Calculated properties

HSE run on tetragonal Li2O3Ti (P4/nmm) finished: theoretical bandgap = 3.8 eV
r²SCAN run on cubic Fe2RuTa (F-43m) finished: largest local moment = 3.17 Bohr magnetons, magnetisation μ_0M = 1.05 T, magnitude of the spin polarisation of the Fermi-level density of states = 3 %, E(lowest non-FM order) − E(FM) = 110 meV per magnetic atom
r²SCAN run on rhombohedral HgLi4NiO4 (R-3m) finished: rigidity modulus = 23 GPa, elastic modulus = 63 GPa
r²SCAN run on orthorhombic P2Y (Pnma) finished: total magnetic moment per atom = 0.0 μB/atom